Simulation summary

According to PBEsol, a (001) slab of tetragonal U2RuC2 (space group I4/mmm, No. 139) (d_slab = 12.3 Å) has a density of states within about 0.2 eV of the Fermi level of 1.456 states/eV per atom and a largest spin moment on one atom of 0.814 μB.
According to HSE06, tetragonal VCu8 (space group I4/mmm, No. 139) (remark: not the ground state; doubtful: it includes the strain energy of another functional's geometry) has a formation energy of 0.05 eV/atom.
According to PBEsol, the neutral zinc vacancy (next to 3 Se and 1 Te) in orthorhombic ordered ZnSe0.75Te0.25 (space group Amm2, No. 38) (cell size N_atoms = 32) (remark: doubtful: the moment doesn't fit the electron count, so bands are partly filled on this k-mesh) has a net spin moment of the cell of 0.666 μB and a largest spin moment on one atom of 0.128 μB.
According to HSE06, the (100) surface of Cd2HgS2Se (space group Cmc21) (18.9 Å film) has a calculated band gap of 1.73 eV.
According to r2SCAN, orthorhombic CoPdNi3 (space group Imm2, No. 44) has a density of states within about 0.4 eV of the Fermi level of 1.031 states/eV per atom, a spin polarisation near the Fermi level of -73.38 % and a largest spin moment on one atom of 2.029 μB.
According to HSE06, a (11-20) slab of trigonal VMo2CrN4 (space group P3m1, No. 156) (d_slab = 6.9 Å) has a calculated band gap of 0.00 eV.
According to HSE06, SnSiC4N8 (space group P-43m) has an onset of strong absorption (10 per μm) of 6.012 eV, a reflectance at 589 nm of 4.530 %, a refractive index at 589 nm of 1.541, an extinction coefficient at 589 nm of 0.000, a refractive index at 193 nm of 2.318 and an extinction coefficient at 193 nm of 1.090.
According to PBEsol, hexagonal Ca2YGa6 (space group P6/mmm, No. 191) has a bulk modulus of 49 GPa.
According to PBEsol, a neutral Ba vacancy in Ba6AgN (space group R-3) (32-atom cell) has a density of states within about 0.4 eV of the Fermi level of 1.157 states/eV per atom.
At the HSE06 level, a (100) slab of tetragonal Cu8Ge (space group I4/mmm, No. 139) (d_slab = 7.6 Å) shows a work function of 4.42 eV.
At the PBEsol level, a (110) slab of tetragonal ZrTi2C3 (space group I4/mmm, No. 139) (d_slab = 4.4 Å) shows a work function of 3.53 eV.
At the MS-PBEl level, a (11-20) slab of rhombohedral CdSnAsSb (space group R3m, No. 160) (d_slab = 4.4 Å) shows an electron affinity of 4.08 eV.
At the PBEsol level, rhombohedral Mn3Ga4 (space group R-3m, No. 166) shows a magnetic moment of 1.04 μB/atom.
According to PET-MAD-S 1.6+D3(BJ) (machine-learned potential), rhombohedral BaSrPbV2O8 (space group R3m, No. 160) (remark: doubtful: the cell and its end members may not have kept one structure) has an energy of mixing from Ba2SrV2O8 and SrPb2V2O8 in the R-3m structure of -3.028 meV/atom.
At the PBEsol level, the (100) surface of Hf2ZrN (space group Cmmm) (9.6 Å film) shows a density of states within about 0.2 eV of the Fermi level of 0.796 states/eV per atom.
At the MS1 level, a neutral N vacancy (next to 1 Mg and 3 Sc) in MgSc6SnN8 (space group P-42m) (32-atom cell, from the pure elements) (remark: doubtful: it includes the strain energy of another functional's geometry) shows a formation energy of 3.77 eV.